Simulation summary

r²SCAN gives Ca4MgZnGa2 (R-3m) a states at the Fermi level per eV per atom of its element (Ca 3d) of 0.36, a states at the Fermi level per eV per atom of its element (Zn 3d) of 0.005, a states at the Fermi level per eV per atom of its element (Ga 4s) of 0.014 and a states at the Fermi level per eV per atom of its element (Ga 4p) of 0.66.